* Sr3Pt2Zn9 (Immm, no. 71): r²SCAN absorption of a small sphere in water (400 to 700 nm) 26 μm²/μm³, absorption of a small sphere in water (700 to 1350 nm) 4.2 μm²/μm³
* Ti2NbAl5 (I4/mmm, no. 139): r²SCAN absorption of a small sphere in water (400 to 700 nm) 13 μm²/μm³, absorption of a small sphere in water (700 to 1350 nm) 5.1 μm²/μm³